DFT results

* rutile TiO2, (101) film strained 25% of the way to the lattice of SnO2, space group P21/c, the ideal rutile cell's axes, single domain at 0 K and fixed strain: LDA (remark: the same calculation in r2SCAN+rVV10 missed its lab check; its symmetry isn't settled; undoped rutile TiO2 comes out much too soft) relative permittivity normal to the film between −1 and +1 MV/cm 282, induced polarization along the film normal at E = 1 MV/cm 24.90 μC/cm², dielectric energy storage density under a field of 1 MV/cm perpendicular to the film 10.13 J/cm³
* (2×2)-O_hcp/Ru(0001) at θ_O = 0.25, surface Ru atom (bonded to O and 9 Ru, and to C of the adsorbate; 1.1 Å below the adsorbate-free surface's top heavy atom; one of 2 alike) beside intact adsorbed CH3, surface coverage 0.99 nm⁻²: PBEsol ΔSCF on r2SCAN+rVV10 geometries binding energy Eb of the ruthenium 3d5/2 level with respect to the Fermi energy after calibration to one experimental line 280.14 eV, XPS chemical shift of Ru 3d5/2 from the substrate component 0.14 eV
* gas-phase reaction cyclo[C(CH2CH3)(SiH3)CHCHCHCH] → cyclo[C(CHCH3)CHCHCHCH] + SiH4: rev-vdW-DF2//PBE0-D3(BJ) (remark: the same calculation in ωB97M-V missed its lab check on main-group barriers) ΔH‡ at 298 K for one step 252.7 kJ mol⁻¹
* amorphous InGaZnO4 film surface with an areal OH density of 6.9/nm², reaction Ru(EtCp)2 → Ru(EtCp)* + EtCp* (Ru(EtCp)2 = bis(ethylcyclopentadienyl)ruthenium), surface cell area 1.16 nm², p = 10 Pa: transition-state theory on r2SCAN+rVV10 (remark: this method missed its lab check on sticking probabilities; crowded by its periodic images; one patch of a glass that a learned potential made; the saddle covers only part of the step; the slab has a lower form; with estimated vibrations) log10 of the prefactor of the reaction from the adsorbed state in s⁻¹ at 250 °C 12.3, log10 of the first-order rate constant for reaction of the adsorbed species, in s⁻¹, at 250 °C -8.9
* amorphous indium zinc oxide with an atomic In:Zn ratio of 2:1, O atom (bonded to 3 In and 1 Zn at 2.04 to 2.57 Å), melt-quench model no. 2, without defects: r2SCAN (remark: such values missed their lab check; a learned potential made the glass) ¹⁷O quadrupolar coupling constant C_Q 1.90 MHz, electric field gradient asymmetry parameter 0.61
* Ti(OMe)4 adsorbed on Si(100)-(2×1), with one OH and one H on each dimer, and every OH on the same side of the row, coverage 0.85 × 10¹⁴ cm⁻², molecular state: HSE06-D3//r2SCAN+rVV10 (remark: not checked against measurements; counts from the monomer, though the vapour can be largely dimers; at best metastable, as a reacted form is lower in r2SCAN+rVV10) energy of adsorption, negative when adsorption is favorable -1.04 eV
* monoclinic hafnium oxide, B_Hf, charge 0, spin 1/2, about C1 symmetry, nucleus: Hf with 7 O at 2.03 to 2.23 Å, 2.23 Å from the atom with the most spin: PBEsol on HSE06 geometries spin density integrated over the atom's Voronoi cell -0.004 electrons
* the gas-phase dissociative ionization e⁻ + GeH(GeH3) → GeH⁺ + GeH3 + 2 e⁻: PBE0-D3(BJ)//ωB97X-D3(BJ) (remark: not checked against measurements) thermodynamic threshold (T = 0 K) 10.18 eV
* solid Mo(C5H5)(allyl)(CO)2, molecular crystal, SG P21/c, 8 f.u./primitive cell, hypothetical packing from the Cr analog, disordered structure modeled as ordered: rev-vdW-DF2 dens. 1.815 g cm⁻³, lattice repeat distance along the unique axis 13.280 angstrom
* otherwise clean GaAs(111)A-2×2, reaction H* + H* → H2(g) (recombinative desorption) at two bonded surface atoms (Ga-H and As-H), 1.66 nm² surface cell: r2SCAN+rVV10 d(H–H) at the TS (bond formed) 1.24 angstrom, R(Ga-H) in the transition-state geometry, bond broken 1.67 angstrom, R(As-H) in the transition-state geometry, bond broken 1.76 angstrom, lower bound on the size of the imaginary frequency along the reaction coordinate at the TS 1028 cm-1
* rutile tin dioxide, Sc_Sn: r2SCAN with HSE06 band edges + a polaron self-interaction correction (remark: less sure for a partly filled d or f shell; the host's gap may be too narrow; this method missed its lab check) (−/0) acceptor level above the valence band 0.86 eV, (−/0) acceptor level below the conduction band 1.99 eV
* transition state for Si(CH3)3(OCH3) + SiF(OSiH3)3 → SiF(CH3)3 + Si(OCH3)(OSiH3)3 in the gas phase, singlet path; second reactant: a molecular model of a fluoride; surface modeled: silica: ωB97X-D3(BJ) r(Si–O) for the bond being formed 1.71 angstrom, Mayer bond order of the developing silicon–oxygen bond 0.87
* hydroxylated monoclinic ZrO2(-111) with 4.5 bridging OH nm⁻², reaction O-H* + Hf(NMe2)4 → O-Hf(NMe2)3* + HNMe2 (Hf(NMe2)4 = tetrakis(dimethylamido)hafnium) at a full inhibitor layer of bis(dimethylamino)dimethylsilane (bound by SiMe2(NMe2)2 + H* → SiC4H12N* + C2H7N; 2.3 per nm²), less one molecule per cell,, surface cell area 1.33 nm², p = 10 Pa: transition-state theory on ωB97M-V//r2SCAN+rVV10 (remark: not checked against measurements; with estimated vibrations) Arrhenius activation energy of the surface reaction starting from the adsorbed state at 250 °C 0.52 eV, log10 of the first-order rate constant for reaction of the adsorbed species, in s⁻¹, at 250 °C 8.1, log10 of the rate constant of the reverse reaction in s⁻¹ at 250 °C 7.1, base-10 logarithm of the reactive sticking coefficient, 250 °C 0.0
* gas-phase ion-pair formation e⁻ + RuCpCl(CO) → RuCp(CO)⁺ + Cl⁻ + e⁻: B2GP-PLYP-D3(BJ)//ωB97X-D3(BJ) (remark: not checked against measurements) thermodynamic threshold (T = 0 K) 7.02 eV
* alpha-alumina in R-3c, O_i, charge 0, atom: Al with 7 O at 1.85 to 2.26 Å, 2.3 Å from the defect: r2SCAN ground-state q_Bader(Al) 2.52 e, Δq_Bader(Al) relative to the pristine bulk 0.01 e
* Si0.5Ge0.5(100)-(2×1), with one H on each dimer atom, etch step (*Ge)Si(OH)3 + H2O(g) → *GeH + Si(OH)4(g) (H2O breaking the last Si-Ge back bond; once the site has reacted with 2 H2O), at the Si that starts bonded to O at 1.63, O at 1.64, O at 1.64 and Ge at 2.39 Å, whose 2.39 Å bond breaks, 1.22 nm² cell: RPBE//r2SCAN+rVV10 (remark: r2SCAN+rVV10 missed its lab check on barriers; may include the relief of strain in an etched pit; one random arrangement of the alloy) reverse activation barrier with respect to the adsorbed final state 2.12 eV